{"compound": "21R-Ba7Ca2Mn5O20", "method": "r²SCAN+U", "field gradient Vzz (Ca) [×10²¹ V/m²]": -0.196, "field gradient's asymmetry (Ca)": 0.01, "quadrupole coupling size (Ca) [MHz]": 0.193, "highest NQR line (Ca) [MHz]": 0.041}
{"compound": "Sc3GeTe2", "space_group": "Fddd, no. 70", "method": "HSE06", "calculated band gap [eV]": 0.00}
{"compound": "Ni2In-type MnCoSi", "space_group": "P63/mmc", "method": "r²SCAN", "states at the Fermi level per eV per atom of its element (Mn 3d)": 0.37, "states at the Fermi level per eV per atom of its element (Co 3d)": 0.59, "states at the Fermi level per eV per atom of its element (Si 3p)": 0.15}
{"compound": "Ba7SrPt3", "space_group": "Cm", "method": "r²SCAN+rVV10", "plasma frequency [eV]": 1.77, "rms Fermi velocity [×10⁵ m/s]": 3.12, "resistivity times mean free path [×10⁻¹⁶ Ω m²]": 54.0, "lowest plasma frequency [eV]": 1.59, "highest plasma frequency [eV]": 1.91, "resistivity times mean free path along best axis [×10⁻¹⁶ Ω m²]": 48.2}